Calculated properties

- MoN6W5 [P3m1], Nb_W (site 5 of 5), 1 in 20: r2SCAN cell parameter a 2.918 Å, c-axis length 19.11 Å, average of the 4 shortest interatomic distances from the doping site 2.096 Å, volume change per atom 0.485 %
- BaGaO5Ta [C2/c], (010) facet, 9.4 Å film: HSE12 calculated band gap 3.07 eV